DFT results

DFT-HSE06 run on Zr4CrZn3(1 1 0) slab (P4/mmm), film thickness 4.6 Å finished: work function Φ = 4.01 eV
DFT-HSE06 run on Zr2TiVC4 (R3m), (11-20) surface, 6.3 Å film finished: work function Φ = 3.04 eV
r2SCAN+rVV10 run on Sc2Rh4ZnSn(10-10) slab (R-3m), film thickness 6.4 Å finished: work function Φ = 3.99 eV
BEEF-vdW run on Ni3In (P63/mmc), (10-10) surface, 13.7 Å film finished: work function Φ = 4.58 eV
DFT-PBEsol run on MnFe2Co8Ni(0 1 0) slab (Cmm2), film thickness 5.2 Å finished: work function Φ = 4.86 eV
DFT-PBEsol run on Mn3FeNi2(1 1 0) slab (P4/mmm), film thickness 4.0 Å finished: work function Φ = 4.37 eV
DFT-HSE06 run on Y3Ni2Si2(0 1 0) slab (Immm), film thickness 8.1 Å finished: work function Φ = 3.22 eV
vdW-DF2 run on Mg3Y3PdCu2(10-10) slab (P-62m), film thickness 12.8 Å finished: work function Φ = 2.60 eV